DFT results

compound & system & theory & remark & shortest Hf–O bond length [angstrom] & max. Hf-O bond distance [angstrom] \\
\hline
hydroxylated ($\bar{1}$11) facet of m-HfO$_{2}$ bearing 2.3 terminal and 2.3 bridging OH groups plus 2.3 adsorbed H$_{2}$O per nm² & surface Hf atom (bonded to 7 O; 2.0 Å below the adsorbate-free surface's top heavy atom) beside reacted HF (split into F (on Hf) and H (on O)), coverage 0.76 per nm² & r2SCAN+rVV10 & other products may be lower & 2.04 & 2.29 \\